Calculated properties

| compound | space group | method | remark | result |
|---|---|---|---|---|
| Rh2In3 | P-3m1 | DFT-PBEsol | - | density of states within about 0.2 eV of the Fermi energy 0.643 states/eV per atom; modulus of rigidity (Hill average) 47.74 GPa; polycrystalline Young's modulus (Hill) 127.8 GPa; second-order elastic constant C11 197.3 GPa; second-order elastic constant C12 101.8 GPa; second-order elastic constant C13 86.96 GPa |
| PtSb2 | Fm-3m | r2SCAN+rVV10 | doubtful | average band velocity magnitude at EF 7.368 10⁵ m/s |